Simulation summary

According to r2SCAN+D3(BJ), Ti8AgPdZn2 [I4/mmm, #139] has a formation energy from the elements of -0.23 eV/atom.
At the SOGGA level, Ti2Ni3Cu3 [R32, #155] (remark: doubtful: it includes the strain energy of another functional's geometry) shows a formation energy from the elements of -0.27 eV/atom.